Computed values

crystal, system, method, remark, result
clean Ru(0001), "reaction Ru(tmm)(CO)3 → C7H5O3Ru* + H* (by C-H scission; Ru(tmm)(CO)3 = tricarbonyl(trimethylenemethane)ruthenium) at a full inhibitor layer of 1-hexene (bound by BuCHCH2 → C6H11* + ½ H2; 4.4 per nm²), less one molecule per cell,, surface cell area 1.57 nm²", r²SCAN+rVV10, -, Bader charge on the reacting C atom in the transition state -0.34 e; Bader charge on the reacting H atom in the transition state -0.02 e
Cu(100)-c(2×2)-Cl (fourfold hollow sites), "reaction Ru(tmm)(CO)3 → C7H5O3Ru* + H* (by C-H scission, on the surface's metal atoms; Ru(tmm)(CO)3 = tricarbonyl(trimethylenemethane)ruthenium), surface cell area 1.01 nm²", r²SCAN+rVV10, -, Bader charge on the reacting C atom in the transition state -0.33 e; Bader charge on the reacting H atom in the transition state -0.08 e
clean Co(0001), "reaction Ru(acac)3 → C15H20O6Ru* + H* (by C-H scission; Ru(acac)3 = tris(acetylacetonato)ruthenium), surface cell area 1.47 nm²", r²SCAN+rVV10, -, Bader charge on the reacting C atom in the transition state -0.45 e; Bader charge on the reacting H atom in the transition state -0.11 e
"Co native oxide surface model: wurtzite CoO(0001), 5.7 OH/nm², all bridging", "reaction O-[C6H11]* + MoO2Cl2 → O-MoOCl2(O[C6H11])* at a full inhibitor layer of 3-hexyne (bound by hexyne + H* → C6H11*; 2.8 per nm²), surface cell area 1.40 nm²", r²SCAN+rVV10, an unconfirmed saddle; its electronic state is in doubt, Bader charge on the reacting C atom in the transition state 0.74 e; Bader charge on the reacting Mo atom in the transition state 2.33 e
"amino-functionalized HfO2(001) (monoclinic phase, μ-NH2 coverage 3.8/nm², μ-OH coverage 3.8/nm²)", "reaction Mo(CO)6 → MoC6O6* (in which its C bonds to the surface's O), surface cell area 1.06 nm²", r²SCAN+rVV10, the slab has a lower form, Bader charge on the reacting C atom in the transition state 0.99 e
clean Pt(111), "reaction Ru(EtCp)(dmpd) → C14H19Ru* + H* (by C-H scission; Ru(EtCp)(dmpd) = (2,4-dimethylpentadienyl)(ethylcyclopentadienyl)ruthenium), surface cell area 1.07 nm²", r²SCAN+rVV10, crowded by its periodic images; its electronic state is in doubt, Bader charge on the reacting C atom in the transition state -0.17 e; Bader charge on the reacting H atom in the transition state 0.04 e